Simulation summary

bare TiN(100), reaction RuCpEt(CO)2 → Ru(C5H5)(CO)2* + Et* (RuCpEt(CO)2 = dicarbonyl(cyclopentadienyl)(ethyl)ruthenium) at a full inhibitor layer of butanethiol (bound by BuSH → C4H9S* + ½ H2; 5.6 per nm²), 1.78 nm² cell
functional: optB88-vdW//r2SCAN+rVV10
remark: not checked against measurements; from a constrained structure, not a true saddle; the reference layer relaxed to a lower form
TS energy relative to separated reactants: 5.18 eV
transition-state destabilization by the inhibitor (positive if raised), inhibited minus uninhibited surface at their respective best sites: 5.47 eV

alpha-cristobalite SiO₂(101) with a surface Cl concentration of 4.9 atoms nm⁻², reaction MoOCl4 → MoOCl4(Cl)* (in which the surface's Si-Cl bond parts, with what it took from the surface in brackets), cell footprint 1.63 nm²
functional: HSE06-D3(BJ)//r2SCAN+rVV10
remark: not checked against measurements
ΔEr for forming the adsorbed products from the non-interacting reactants: -0.11 eV